Computed values

At the r2SCAN on HSE06 geometries level, an aluminum dopant on a gallium site complexed with a gallium monovacancy in α-gallium nitride (charge -2, spin 1/2, about C1 symmetry, nucleus: N with 4 Ga at 1.94 to 1.96 Å, 2.97 Å from the atom with the most spin) (remark: in a test radical the isotropic part was over 25% off the all-electron value) shows an isotropic ¹⁴N hyperfine coupling a of 5.28 MHz and an axial ¹⁴N hyperfine coupling b (A∥ = a + 2b) of 2.21 MHz.
According to r2SCAN on HSE06 geometries, a phosphorus dopant on an aluminum site in wurtzite aluminum nitride (charge -1, spin 1/2, about Cs symmetry, nucleus: N with 3 Al at 1.82 to 1.83 Å, 2.52 Å from the atom with the most spin) (remark: this charge is never the stable one; in a test radical the isotropic part was over 25% off the all-electron value) has an isotropic ¹⁴N hyperfine coupling a of 54.6 MHz and an axial ¹⁴N hyperfine coupling b (A∥ = a + 2b) of 8.23 MHz.
According to r2SCAN on HSE06 geometries, a zinc dopant on a silicon site in sinoite (disilicon dinitride oxide) (charge +1, spin 3/2, about C1 symmetry, nucleus: N with 2 Si at 1.74 to 1.75 Å and 1 Zn at 1.92 Å, 3.02 Å from the atom with the most spin) (remark: not fully relaxed; in a test radical the isotropic part was over 25% off the all-electron value) has an isotropic ¹⁴N hyperfine coupling a of 15.1 MHz and an axial ¹⁴N hyperfine coupling b (A∥ = a + 2b) of 11.4 MHz.
According to r2SCAN on HSE06 geometries, a boron dopant on a silicon site complexed with a nitrogen monovacancy in beta-silicon nitride (charge -1, spin 1/2, on the N site with 3 Si at a mean 1.73 Å, about Cs symmetry, nucleus: N with 3 Si at 1.73 to 1.74 Å, 4.3 Å from the atom with the most spin, mean of 2 alike) (remark: this charge is never the stable one; in a test radical the isotropic part was over 25% off the all-electron value) has an isotropic ¹⁴N hyperfine coupling a of 4.64 MHz and an axial ¹⁴N hyperfine coupling b (A∥ = a + 2b) of 0.19 MHz.